## aqueous cleavage of the Zn-O bond of Zn(OH)(H2O)2-OSn(OH)3 (a cluster model of an oxide of In, Ga, Zn or Sn, such as IGZO or ITO) by HF with H3O⁺, route starting with metal binding of the new group, in 1 M pre-associated etchant with 3 extra explicit solvent waters
ωB97M-V/SMD//B3LYP-D4 results
remark: this method missed its lab check; includes the metal's uptake of water; the metal may hold too few waters; forms with a further bridge, which can be much lower, were left out
relative electronic energy of the product complex (separated reactants set to zero): -228.3 kJ mol⁻¹

## acid attack by aqueous H3O⁺ on the silicon nitride model cluster Si(NH2)3-NH2 with hydrolysis of its Si–N bond, associative path, 1 extra explicit water, 1 M etchant
ωB97M-V/SMD//B3LYP-D4 results
remark: this method missed its lab check; with so few waters the separated reactants lie too high, so the etchant seems too reactive
relative electronic energy of the product complex (separated reactants set to zero): -235.1 kJ mol⁻¹

## Si–O bond cleavage in Si(OH)F2-OSiH3 (a cluster model of SiO2) by HF in aqueous solution, explicit solvation by 2 further H2O, 1 mol dm⁻³ etchant, by an associative mechanism
ωB97M-V/SMD//B3LYP-D4 results
remark: this method missed its lab check
relative electronic energy of the product complex (separated reactants set to zero): -38.0 kJ mol⁻¹

## Hf-O bond-breaking reaction in aqueous etching of Hf silicate by the F⁻ ion (cluster model Hf(OSiH3)2(OH)-OSiH3), 3 additional explicit waters, etchant concentration 1 mol/L, via initial coordination of the entering group to the metal
ωB97M-V/SMD//B3LYP-D4 results
remark: this method missed its lab check; includes the metal's uptake of water; the metal may hold too few waters; forms with a further bridge, which can be much lower, were left out
relative electronic energy of the product complex (separated reactants set to zero): -132.7 kJ mol⁻¹